N diffusion along the coincidence interface of Cu(111) with N-terminated WC-type TaN(0001), 4:3 heterointerface supercell, azimuthal angle 30°, misfit strain of -0.6% and -0.6% accommodated in TaN; r2SCAN meta-GGA (remark: this method missed its lab check; an idealized interface); ΔE_seg (reference: most stable solute site in bulk Cu, negative = segregation favored) -0.06 eV
Ta at the Σ19 (331)[1-10] symmetric tilt grain boundary in fcc Cu, 0.9 solute atoms per nm²; r2SCAN meta-GGA (remark: this method missed its lab check); energy change on moving the solute from its most stable bulk Cu site to the most stable segregation site (negative if bound) -0.52 eV
S diffusion along the coincidence interface of Cu(111) with Si-terminated 3C-SiC(111), matched at 13:9 surface cells, rotated by 13.9°, SiC strained by -1.4% and -1.4%; DFT (PBEsol) (remark: the same calculation in r2SCAN missed its lab check; an idealized interface); ΔE_seg (reference: most stable solute site in bulk Cu, negative = segregation favored) -1.15 eV
interfacial diffusion of N at the Cu(111)/β-Si3N4(0001) coincidence interface, 9:1 heterointerface supercell, azimuthal angle 0°, misfit strain of -0.3% and -0.3% accommodated in Si3N4; DFT (PBEsol) (remark: the same calculation in r2SCAN missed its lab check; an idealized interface); ΔE_seg (reference: most stable solute site in bulk Cu, negative = segregation favored) -1.73 eV
Ag interface diffusion at the Cu(111) ∥ Ti(0001) CSL interface, coincidence lattice with 4:3 surface cells, θ = 30°, ε(Ti) = -0.6%, -0.6%; DFT (PBEsol) (remark: the same calculation in r2SCAN missed its lab check; an idealized interface; may depend on the cell's width); ΔE_seg (reference: most stable solute site in bulk Cu, negative = segregation favored) -0.12 eV
Pt diffusion along the coincidence interface of Cu(111) with bcc Ta(110), matched at 14:10 surface cells, rotated by 10.2°, Ta strained by 3.1% and -2.7%; RPBE (remark: the same calculation in r2SCAN missed its lab check; an idealized interface); ΔE_seg (reference: most stable solute site in bulk Cu, negative = segregation favored) -0.66 eV
Pd diffusion along the coincidence interface of Cu(111) with Ti-terminated TiN(111), matched at 4:3 surface cells, rotated by 30°, TiN strained by -2.4% and -2.4%; r2SCAN meta-GGA (remark: this method missed its lab check; an idealized interface; may depend on the cell's width); ΔE_seg (reference: most stable solute site in bulk Cu, negative = segregation favored) -0.26 eV